[DFT (PBEsol)] Ag2PtSn (space group F-43m): E_f = -0.1 eV atom⁻¹
[PBE+D3(BJ)] Bi2SeTe2 (space group R-3m): E_f = -0.3 eV atom⁻¹ [observed: formation enthalpy = -112 kJ/mol]
[SevenNet-0 (machine-learned potential)] CrSi2-type WAl2: E_f = -0.2 eV atom⁻¹
[PBE+U] Rb3B2V3O12 (space group P31m): E_f = -2.5 eV atom⁻¹